Simulation summary

With transition-state theory on rev-vdW-DF2//r2SCAN+rVV10, we obtain for the reaction [C2H5O]* + Ru(tmm)(CO)3 → [C2H5O]Ru(tmm)(CO)2* + CO (Ru(tmm)(CO)3 = tricarbonyl(trimethylenemethane)ruthenium) at a full inhibitor layer of ethanol (bound by EtOH + OH* → C2H5O* + H2O; 4.1 per nm²) on a-TiO$_{2}$ (4.1 OH/nm²) (in-plane cell area 1.46 nm², pressure of the gas 10 Pa) (remark: not checked against measurements; an unconfirmed saddle; one patch of a glass that a learned potential made; the separated products may be too high; with estimated vibrations) a log10 of the net rate per site in s⁻¹, ignoring competing reactions (150 °C) of -15.1, a log10 of the net rate per site in s⁻¹, ignoring competing reactions (250 °C) of -12.4 and a log10 of the net rate per site in s⁻¹, ignoring competing reactions (350 °C) of -10.5.
With HSE06 ΔSCF on r2SCAN geometries, we obtain for the complex formed by Ga-site Al and Zn-site Li in indium gallium zinc oxide (InGaZnO$_{4}$) (P2/m) (Ga and Zn ordered in rows, charge -1, atom: Al with 5 O at 1.80 to 1.98 Å, part of the defect) (remark: such values missed their lab check, which had only other elements) a core-level Al 2p binding-energy shift (relative to Al on Ga's site at charge 0) of -0.49 eV.
With HSE06, we obtain for fcc elemental lead (at the r2SCAN equilibrium geometry) a ballistic conductance per area (across the (001) plane) of 0.964 ×10¹⁵ S/m², a ballistic conductance per area (across the (110) plane) of 0.872 ×10¹⁵ S/m² and a ballistic conductance per area (across the (111) plane) of 0.921 ×10¹⁵ S/m².
With ωB97M-V//r2SCAN+rVV10, we obtain for the reaction Ni(py)* + pyridine(g) → Ni(py)2* (py = pyridine) at the added Ni atom (originally bonded to 4 Cl) on NiCl$_{2}$ (10$\bar{1}$4) with one NiCl$_{2}$ unit added (surface area of 1.44 nm² per cell) (remark: not checked against measurements) a reaction energy of the ligand's uptake of -1.18 eV.
With ωB97M-V//ωB97X-D3(BJ), we obtain for the gas-phase dissociative electron attachment e⁻ + TaCl3(OEt) → TaCl2(OEt) + Cl⁻ (remark: not checked against measurements; spin-contaminated) a thermochemical threshold energy at 0 K of 0.64 eV.
With rev-vdW-DF2, we obtain for solid W(C4H6F3O)4O (C4H6F3O has SMILES CC(C)([O-])C(F)(F)F) (crystalline molecular solid, C2/c symmetry, primitive-cell Z = 2) (remark: this method missed its lab check on differences between like compounds; probably too high, as the crystal has no thermal expansion or disorder; a very soft mode may overstate the entropy and pressure) a sublimation entropy at 298 K and 1 bar of 237 J/(mol K).
Calculations on the gas-phase protolysis transition state [Rh(CH$_{2}$CHCH$_{2}$)$_{3}$···CH$_{3}$CH(CH$_{3}$)OH]‡ leading to Rh(CH$_{3}$CH(CH$_{3}$)O)(CH$_{2}$CHCH$_{2}$)$_{2}$ + CH$_{3}$CHCH$_{2}$ (on the S = 0 spin surface) with ωB97X-D3(BJ) yield a H-C distance (forming bond) of 1.35 Å and a H-C Mayer bond order (forming bond) of 0.58.
Calculations on polar orthorhombic (Pca21) ZrO2 with Y on 12.5% of the cation sites and compensating vacancies on 3.12% of the O sites, with the dopants filling adjacent cation planes in turn, normal to the polar phase's c axis (stress-free, Zr28Y4O62 cell) with r2SCAN+rVV10 (remark: the polar phase is strongly distorted) yield a mean Bader charge of Y of 2.25 e, a mean Bader charge of Zr of 2.68 e and a mean Bader charge of O of -1.36 e.
With ωB97M-V/SMD//B3LYP-D4, we obtain for the first transition state in the aqueous cleavage of the Si-N bond of Si(NH2)2F-NHSiH3 (a cluster model of silicon nitride) by acid hydrolysis with H3O⁺ (no further explicit waters, etchant at 1 mol/L, associative path; at this point: Si-O forms and H transfer) a Si-N Wiberg bond order (bond to the leaving group) of 0.86, an intrinsic atomic orbital charge on the central Si of 1.87 e, an intrinsic atomic orbital charge on the leaving N of -1.18 e and a Si-O Wiberg bond order (forming bond) of 0.41.
Calculations on splitting of Si(CH$_{3}$)(OH)* into co-products CH$_{3}$* and SiOH* on the (0001) face of ruthenium with optB88-vdW//rev-vdW-DF2 (remark: not checked against measurements) yield a reaction energy (each species adsorbed separately) of -0.17 eV.
With r2SCAN+rVV10, we obtain for monolayer MoS2, after replacing 1.4 S per nm² by Cl (1.40 nm² cell) (remark: from a provisional projection) a mean Cl-Mo ICOHP (added Cl bonded to 3 Mo) of -2.05 eV and a mean Cl-Mo bond order ICOBI (added Cl bonded to 3 Mo) of 0.33.
With r2SCAN+rVV10, we obtain for a single GeSe sheet adopting the SnS crystal structure (at +1% biaxial strain, uniform polarization reversal at fixed lattice, s is the path length over all atoms) (remark: not checked against measurements) an energy relative to the start at s = 0.19 Å of 62.5 meV per 4-atom cell, an energy relative to the start at s = 0.42 Å of 296.6 meV per 4-atom cell, an energy relative to the start at s = 0.64 Å of 414.5 meV per 4-atom cell, an energy relative to the start at s = 0.94 Å of 271.4 meV per 4-atom cell and an energy relative to the start at s = 1.18 Å of 220.3 meV per 4-atom cell.
Calculations on MeOH adsorbed on Ge(100)-(2×1), with one OH and one H on each dimer, and every OH on the same side of the row (non-dissociative adsorption, θ = 0.78 nm⁻²) with HSE06-D3//r2SCAN+rVV10 (remark: not checked against measurements) yield an adsorption energy (negative if bound) of -0.75 eV.
With LAK on r2SCAN geometries, we obtain for an O atom (bonded to 1 In and 3 Zn at 1.95 to 2.27 Å) (the lower in coupling of 2 such) in amorphous In-Zn oxide (In:Zn = 1:2) (defect-free, quenched sample 2) (remark: such values missed their lab check; a learned potential made the glass) a quadrupole coupling C_Q of ¹⁷O of -2.22 MHz.
Calculations on Pca2₁ ZrO$_{2}$ with 6.25% Ge on the cation sites ((111) film, equibiaxial strain -2%, one SQS realization, cell contents Zr$_{30}$Ge$_{2}$O$_{64}$) with LDA (remark: not checked against measurements) yield a lattice constant a of 5.191 Å, a lattice constant b of 4.957 Å and a lattice constant c of 4.984 Å.
With r2SCAN+rVV10, we obtain for acetone adsorbed on bare β-Mo2N(001) (coverage 0.69 per nm², intact) (remark: the surface is metastable, as it has a lower form) a net Bader charge on the adsorbate of -0.96 e and a work function change on adsorption of -0.10 eV.
With PBEsol, we obtain for a (110) SrTiO$_{3}$/CaHfO$_{3}$ perovskite SL (1 and 1 cation planes in turn, stress-free, space group Ccc2, pseudocubic axes a ≤ b) (remark: not checked against measurements; omits the quantum motion that keeps real SrTiO3 non-polar) a mean polar displacement of Ti along a of 0.000 Å, a mean polar displacement of Ti along b of 0.000 Å and a mean polar displacement of Ti along c of 0.224 Å.
With HSE06-D3(BJ) on r2SCAN+rVV10 geometries, we obtain for a 3-layer stack of GaSe in AbbA BccB CbbC stacking (sites lettered from the bottom, anions in capitals) (remark: not checked against measurements) an electrostatic potential step (vacuum above minus below) of -16.5 mV and an out-of-plane 2D polarization (positive upward) of -0.146 pC/m.
Calculations on interstitial Si in carbon (C) (Fd$\bar{3}$m) with DD-RSH-CAM yield a distance from the Si atom to its nearest neighbour, C (charge +2) of 1.71 Å, a distance from the Si atom to its nearest neighbour, C (charge +1) of 1.70 Å, a distance from the Si atom to its nearest neighbour, C (charge 0) of 1.70 Å, a distance from the Si atom to its nearest neighbour, C (charge -1) of 1.64 Å and a distance from the Si atom to its nearest neighbour, C (charge -2) of 1.59 Å.
Calculations on off-center N on Si's site in YSi (Cmcm) with r2SCAN + defect scattering theory (remark: not checked against measurements; another form has nearly the same energy) yield a residual resistivity in the dilute limit (averaged over directions) of 71.6 μΩ cm per at.%, a residual resistivity in the dilute limit (along a) of 127 μΩ cm per at.%, a residual resistivity in the dilute limit (along b) of 69.6 μΩ cm per at.% and a residual resistivity in the dilute limit (along c) of 18.3 μΩ cm per at.%.
With r2SCAN+rVV10, we obtain for a C atom (in a molecule with no bond to the surface; bonded to 3 H and C; one of 4 alike) of intact adsorbed SiH3(NiPr2) on silanol-terminated SiO$_{2}$ (α-cristobalite, (101) face) with 4.9 single ≡Si–OH sites per nm² (coverage 0.61 × 10¹⁴ cm⁻²) a bond length C-H of 1.09 Å, a bond length C-C of 1.52 Å and a height above the adsorbate-free surface's top heavy atom of 2.0 Å.
Calculations on one Pd atom on suspended single-layer 1H-MoTe$_{2}$ containing one Mo vacancy (landing site, 62 atoms in the sheet supercell) with r2SCAN+rVV10 yield a highest filled level relative to the vacuum (on the atom's side) of -4.71 eV and a lowest empty level relative to the vacuum (on the atom's side) of -4.35 eV.
With HSE06, we obtain for interstitial Cu in sapphire (aluminum(III) oxide) (energetically preferred configuration in each charge state) (remark: the supercell may bias an open shell's anisotropy; not checked against measurements) a transition level above the valence band top at a hydrostatic volume change of -1.5% (+3/+2) of 0.715 eV, a transition level above the valence band top at a hydrostatic volume change of +1.5% (+3/+2) of 0.828 eV, a transition level above the valence band top at -2% biaxial strain in the (001) plane (+3/+2) of 0.646 eV, a transition level above the valence band top at +2% biaxial strain in the (001) plane (+3/+2) of 0.680 eV, a transition level above the valence band top at -1% strain under uniaxial stress along [100] in the most favourable orientation (+3/+2) of 0.729 eV and a transition level above the valence band top at +1% strain under uniaxial stress along [100] in the most favourable orientation (+3/+2) of 0.725 eV.
With HISS, we obtain for a nitrogen–silicon divacancy in β-trisilicon tetranitride (N site surrounded by 3 Si atoms averaging 1.73 Å away, m$_{tot}$(q = +1) = 2 μB, m$_{tot}$(q = 0) = 1 μB) (remark: this method missed its lab check) a transition level above valence band (+1/0) of 1.52 eV and a transition level below conduction band (+1/0) of 5.10 eV.